InGa₂N₃ (space group #44), start: HSE06 by G0W0@HSE06 -> minimum direct G0W0 band gap (HSE06 starting point) 2.34 eV, difference between the lowest direct and fundamental band gaps (E_dir − Eg) from G₀W₀ on top of HSE06 0.00 eV